[RPBE//rev-vdW-DF2] the reaction CHCCCHCO* → CHCCCHC* + O* on Ir(100) (remark: not checked against measurements): reaction energy for separately adsorbed reactants and products = 0.52 eV
[HSE06-D3(BJ)//r2SCAN+rVV10] otherwise H-terminated 4H-SiC(112̄0), reaction CH3* + H* → CH2* + H2(g) (elimination from an adsorbed fragment; the group's H leaves with the other site's H) at two bonded surface atoms (Si-CH3 and C-H), computational cell spanning 1.07 nm^2 (remark: not checked against measurements): reaction energy to the separated products, at the best site found = 3.40 eV
[r2SCAN+rVV10//rev-vdW-DF2] CH₃CH(CH₃)C(CH₃)CH₃* dissociation to CH₃C(CH₃)C(CH₃)CH₃* + H* on the RuAl(110) surface exposing both Al and Ru (remark: not checked against measurements; the slab's lower magnetic state isn't used): reaction energy for separately adsorbed reactants and products = -0.65 eV
[r2SCAN+rVV10//rev-vdW-DF2] reaction (EtCp)* → cyclo[C(CHCH3)CHCHCHCH]* + H* on Co/Si-terminated CoSi2(110) (remark: not checked against measurements): reaction energy for separately adsorbed reactants and products = -0.39 eV